Calculated properties

formula, symmetry, method, computed gap between filled and empty levels [eV]
WMoSi4, "P2, #3", SCAN, 0.131